Computed values

Q: What does r2SCAN+rVV10 give for a surface O atom (bonded to 3 Zn; 2.7 Å below the adsorbate-free surface's top heavy atom) beside intact adsorbed iPrOH on fluorinated wurtzite ZnO(10-10), with 11.9 F per nm² (coverage 0.75 per nm²) (remark: the surface is metastable, as it has a lower form; a bond of the surface opens)?
A: The smallest bonded O–Zn distance is 1.88 angstrom and the largest bonded O–Zn distance is 1.91 angstrom.